crystal, case, theory, remark, "trapping energy of the defect at the domain wall, positive if attractive [eV]", magnitude of the energy change of the defect from one domain to the other [eV]
N substituting for O at the 180° domain wall on (21-30) in wurtzite ZnO, "an IDB* with a kink every 2½ cells, whose step moves those kinks, charge -1, one defect per 89 Å² of wall", HSE06 on r2SCAN+rVV10 geometries, "not checked against measurements; uncorrected for its images' field, which can attract the wall", 0.030, 0.001
Si substituting for Ga at the 180° domain wall on (11-20) in wurtzite GaN, "the armchair inversion boundary, charge +1, one defect per 114 Å² of wall", HSE06 on r2SCAN+rVV10 geometries, "not checked against measurements; uncorrected for its images' field, which can attract the wall", 0.136, 0.000
Fe_Ti–V_O defect complex at the 180° (100) domain wall in tetragonal BaTiO3, "with a and b clamped to SrTiO3, charge +1, defect at (0.5, 0.5, 0.5) and (0, 0.5, 0.5) of the non-polar parent's cell, one defect per 65 Å² of wall", PBEsol on r2SCAN+rVV10 geometries, "not checked against measurements; uncorrected for its images' field, which can attract the wall", 0.040, 0.001